{"compound": "In3GeO6", "space_group": "Cmc21", "method": "phonons alone in r2SCAN, at 300 K", "mean free path of conduction electrons at room temperature with the r2SCAN meta-GGA [nm]": 12.1}
{"compound": "Ti2Zn2N", "space_group": "P-3m1", "method": "phonons alone in r2SCAN, at 300 K", "mean free path of conduction electrons at room temperature with the r2SCAN meta-GGA [nm]": 6.4}
{"compound": "Mg2Hf2PdCdB6", "space_group": "P3m1", "method": "phonons alone in r2SCAN, at 300 K", "mean free path of conduction electrons at room temperature with the r2SCAN meta-GGA [nm]": 13.3}
{"compound": "Nb2Ge", "space_group": "Fddd", "method": "phonons alone in r2SCAN, at 300 K", "mean free path of conduction electrons at room temperature with the r2SCAN meta-GGA [nm]": 2.2}
{"compound": "ZrZnGa4Al10", "space_group": "P4/mmm", "method": "phonons alone in r2SCAN, at 300 K", "mean free path of conduction electrons at room temperature with the r2SCAN meta-GGA [nm]": 11.0}
{"compound": "Hf2GeSiTe2", "space_group": "Pccm", "method": "phonons alone in r2SCAN, at 300 K", "mean free path of conduction electrons at room temperature with the r2SCAN meta-GGA [nm]": 17.1}
{"compound": "ordered CuIn1.5Al0.5", "space_group": "P-4m2", "method": "phonons alone in r2SCAN, at 300 K", "mean free path of conduction electrons at room temperature with the r2SCAN meta-GGA [nm]": 18.9}
{"compound": "ZrNb2C3", "space_group": "I4/mmm", "method": "phonons alone in r2SCAN, at 300 K", "mean free path of conduction electrons at room temperature with the r2SCAN meta-GGA [nm]": 3.3}